{"formula": "As2 Cd1 Mg2", "sg": "P3m1", "xc": "r2SCAN meta-GGA", "electron mass (in the ab plane) [m_e]": 0.22, "electron mass (along c) [m_e]": 0.20}
{"formula": "Au1 Cu2 Mg2 Sc2 Zn1", "sg": "P4̄m2", "xc": "r2SCAN meta-GGA", "nearest neighbours (Mg–Cu) [Å]": 2.80, "nearest neighbours (Mg–Zn) [Å]": 2.80, "nearest neighbours (Sc–Cu) [Å]": 2.80, "nearest neighbours (Sc–Au) [Å]": 2.81}
{"formula": "As2 Pd1 S3 Sc6", "sg": "C2/m", "xc": "r2SCAN meta-GGA", "energy of formation [eV/atom]": -1.69}
{"formula": "Ac1 Rh3 Sn2", "sg": "P6/mmm", "xc": "r2SCAN meta-GGA", "colour CIELAB (L*)": 78, "colour CIELAB (a*)": 11, "colour CIELAB (b*)": 10, "colour CIELAB (C*)": 15}
{"formula": "Al4 Au3 Pd1 Y2", "sg": "P4̄m2", "xc": "r2SCAN meta-GGA", "mean Bader basin volume (Y) [Å³]": 16.3, "mean Bader basin volume (Pd) [Å³]": 25.1, "mean Bader basin volume (Au) [Å³]": 33.4, "mean Bader basin volume (Al) [Å³]": 8.4}
{"formula": "Tl2AgSbBr6", "sg": "P21/c", "xc": "r2SCAN+rVV10", "electrons per atom (filled shells, Tl 6s)": 2.0, "band centre from the valence band top (filled shells, Tl 6s) [eV]": -4.16, "electrons per atom (filled shells, Tl 6p)": 0.8, "electrons per atom (filled shells, Ag 4d)": 9.9, "band centre from the valence band top (filled shells, Ag 4d) [eV]": -2.86, "electrons per atom (filled shells, Sb 5s)": 2.0}
{"formula": "Bi3 Sr2 Zn2", "sg": "Cmcm", "xc": "r2SCAN+rVV10", "states at Fermi level with spin-orbit coupling [per eV per atom]": 0.20}
{"formula": "Ge2 In1 La3", "sg": "Immm", "xc": "r2SCAN meta-GGA", "colour CIELAB (L*)": 75, "colour CIELAB (a*)": 0.00, "colour CIELAB (b*)": -4, "colour CIELAB (C*)": 4}
{"formula": "CuMgP2O7", "sg": "P-1", "xc": "r2SCAN meta-GGA", "distance to the next valence band of its spin [eV]": 0.00}
{"formula": "ordered LaNi₂As₁.₅P₀.₅", "sg": "P4̄m2", "xc": "r2SCAN meta-GGA", "states at the Fermi level [per eV per atom]": 0.40}
{"formula": "Bi3 Se1 Te4 Y8", "sg": "R3̄m", "xc": "r2SCAN+rVV10", "plasma frequency [eV]": 3.18, "rms Fermi velocity [×10⁵ m/s]": 5.28, "resistivity times mean free path [×10⁻¹⁶ Ω m²]": 27.3, "lowest plasma frequency [eV]": 3.10, "highest plasma frequency [eV]": 3.33, "resistivity times mean free path along best axis [×10⁻¹⁶ Ω m²]": 24.6}
{"formula": "F3 Rb1", "sg": "P2₁2₁2₁", "xc": "r2SCAN+SOC", "valence spin splitting [meV]": 0.00, "conduction spin splitting [meV]": 0.00}